[PBE0-D3(BJ)//ωB97X-D3(BJ)] gas-phase reaction HfCl4 + HCOOH → Hf(HCOO)Cl3 + HCl (remark: the same calculation in ωB97M-V missed its lab check on activation energies): activation enthalpy at 298 K relative to the separated reactants on the singlet surface = 9.0 kJ mol⁻¹